When Zr4Fe2Pt2SbAs3 in C2 is calculated with DFT-PBEsol, the calculated direct gap E_g,dir is 1.065 eV.

When RuCu₃Ga₅ in I4̄m2, #119 is calculated with PET-OMat-S (machine-learned potential), the minimum optical phonon frequency ω_min at the Γ point (imaginary modes negative) is 61.72 1/cm.

We ran vdW-DF2 on Ga₂Al₅Sb₇ in R3m, #160 (remark: doubtful: it includes the strain energy of another functional's geometry) and found that its formation energy from the elements is -0.26 eV/atom.

When Ni2In5 in C2/m is calculated with SevenNet-0 (machine-learned potential), the formation energy from the elements is 0.03 eV/atom.

When Sc2YS in R-3m is calculated with DFT-r2SCAN, the ρ_calc is 3.645 g/cm³, the ⟨d_NN⟩ is 2.800 Å, the unit-cell parameter a is 3.555 Å, the c is 26.33 Å and the ⟨d⟩ from the Y site to its 6 NNs is 3.517 Å.

We ran DFT-PBEsol on SnCuO₂ in P2₁/m, #11 and found that its average volume per atom is 13.0 Å^3/atom.

We ran MS2 on SrSiF in R3̄m, #166 and found that its effective mass of electrons is 0.31 m_e.

We ran HSEsol on Nb₆WSi in Pm3̄, #200 (cell parameters taken from V₆WSi) and found that its calculated band-gap energy is 0.00 eV.

When MgAgZn₂S₄ in Ama2, #40 is calculated with PET-OMat-S (machine-learned potential), the minimum optical phonon frequency ω_min at the Γ point (imaginary modes negative) is 37.94 1/cm.

We ran DFT-r2SCAN on Ni₅GaP in P4/mmm, #123 (biaxially strained by +0.8% in the (100) plane) and found that its c is 6.209 Å, its ρ_calc is 8.244 g/cm³, its ⟨d_NN⟩ is 2.304 Å, its minimum first-shell distance around P is 2.209 Å, its longest P bond length in the first coordination shell is 2.228 Å and its lattice strain Δd/d_0 of the (100) planes is -0.791 %.

We ran DFT-r2SCAN on L12 Pt₃Sn (+2% axial strain in the [111] direction) and found that its unit-cell parameter a is 4.035 Å, its ρ_calc is 17.80 g/cm³, its ⟨d_NN⟩ is 2.828 Å, its minimum first-shell distance around Pt is 2.828 Å, its longest Pt bond length in the first coordination shell is 2.878 Å and its mean lateral strain ε_lat is -0.659 %. As measured, unstrained Pt3Sn (ordered Cu3Au type, Pm-3m) has a = 3.993 Å.

We ran PET-MAD-S 1.6 (machine-learned potential) on Zr6GeSb2 in P-62c and found that its formation energy from the elements is -0.72 eV/atom.